Calculated properties

With r²SCAN+rVV10, we obtain for mixed H/Cl-terminated Ge(100)-(2×1), made from the one-H-per-dimer-atom surface by replacing 4.7 H per nm² with Cl (surface area of 1.28 nm² per cell) (remark: from a provisional projection) an average ICOHP of the Cl-Ge bonds for added Cl coordinated to 1 Ge of -6.45 eV and a mean BO(Cl–Ge) by ICOBI, added Cl bonded to 1 Ge of 0.90.